Computed values

## Cu(111)/Ca2SiO4(100) Schottky contact, coincidence cell 2
r²SCAN+rVV10 with HSE06 band edges results
remark: this method failed a lab check: a barrier's change between two metals on one substrate
barrier height Φ_Bn: 2.67 eV
barrier height Φ_Bp: 3.26 eV